Calculated properties

[r²SCAN on a learned potential's geometries] one nitrogen atom introduced into the amorphous W2C structure, average over structural realizations (remark: the chain of hops may not join up in DFT; a learned potential made the glass): mean jump distance along the easiest infinite diffusion path = 1.5 Å